Computed values

loss of one H atom from adsorbed AlHCl2 to the Ru(0001) surface, leaving AlCl2* and H*
functional: RPBE//rev-vdW-DF2
remark: this method puts whole depositions too far uphill
reaction energy (each species adsorbed separately): 0.04 eV

amorphous InGaZnO_x (In/Ga/Zn molar ratio 2/2/1), O atom (bonded to 1 In, 1 Ga and 2 Zn; 3.72 Å from the defect) at interstitial H (charge +1; as a hydroxyl; nearest metals Ga at 2.4 Å, Zn at 2.5 Å, Ga at 2.5 Å, Ga at 2.8 Å and In at 2.9 Å)
functional: LAK on r2SCAN geometries
remark: such values missed their lab check; a learned potential made the glass; includes a lasting rearrangement of the glass; the sign means little, as η is near 1
quadrupole coupling C_Q of ¹⁷O: -1.32 MHz

clean Cu(111), RuO4 adsorbed on a full inhibitor layer of trichloro(propyl)silane (bound by Si(nPr)Cl3 → SiC3H7Cl2* + Cl*; 2.0 per nm²), less one molecule per cell,, 1.48 nm² surface unit cell
functional: transition-state theory on optB88-vdW//r2SCAN+rVV10
remark: not checked against measurements; with estimated vibrations
Arrhenius activation energy of molecular desorption (250 °C): 2.73 eV
log10 of the rate constant of molecular desorption in s⁻¹ (150 °C): -15.5
log10 of the rate constant of molecular desorption in s⁻¹ (250 °C): -9.2
log10 of the rate constant of molecular desorption in s⁻¹ (350 °C): -5.0

Al-doped t-Hf0.5Zr0.5O2 (P42/nmc) with 6.25% cation substitution, 1.56% charge-compensating and 1.56% uncompensated O vacancies per O site, fully relaxed, single Hf15Zr15Al2O62 SQS
functional: DFT-HSE06
remark: not checked against measurements; the tetragonal cell is distorted, and is tetragonal only on average; the cell is held, and may deform if free
mean optical permittivity: 4.63